mixed H/F-terminated Si(111) obtained by exchanging 5.2 H per nm² for F on the fully H-capped top Si atoms, one impact of a neutral 25 eV Ar atom, θ = 0°, impact point 0.1 Å from the uppermost Si atom, impact parameter 0.10 Å to an H at +1.5 Å and 0.10 Å to an Si at 0 Å relative to the top, T_s = 0 K by r²SCAN (remark: not checked against measurements; one trajectory, not a mean) → ΔE from the pre-impact slab and free projectile to the relaxed slab and everything that left it, at rest 9.15 eV